PBEsol+U predicts that cubic FeYO₃ (Pm-3m, No. 221) has a magnetization M of 1.0 μB per atom.
optB86b-vdW gives rhombohedral WGa₃Sc₃O₁₂ (R3, No. 146) (remark: doubtful) a hole conductivity effective mass (directional harmonic mean) of 2.763 m₀.
r²SCAN+rVV10 gives orthorhombic ZnSb (Pbca) (-1% uniaxial strain along [100]) an energy difference ΔE with respect to the unstrained lattice of 0.655 meV atom⁻¹ and a uniaxial normal stress (compression negative) of -0.877 GPa.
WC gives monoclinic Nb₂HfN₃ (C2/m, No. 12) a near-Fermi-level density of states (DOS, window half-width ≈ 0.4 eV) of 0.319 states/eV per atom.
MACE-MPA-0 (machine-learned potential) gives rhombohedral ZnCdSe₂ (R3m, No. 160) (remark: without LO-TO splitting) an ω_max(Γ) of 194 1/cm.
DFT (LDA) gives monoclinic Al₃InPAs₃ (Pm, No. 6) a conduction-band effective mass of 0.28 m₀.
vdW-DF-cx gives ScGaN2 (Imma) (remark: doubtful: it includes the strain energy of another functional's geometry) an energy difference ΔE with respect to the P4/mmm ordered configuration of -28.79 meV atom⁻¹.
Stillinger-Weber (force field) predicts that trigonal ZnCdSSe (P3m1, No. 156) (-2.4% uniaxial strain along [0001]) has an energy difference ΔE with respect to the unstrained lattice of 4.429 meV atom⁻¹ and a uniaxial normal stress (compression negative) of -2.481 GPa.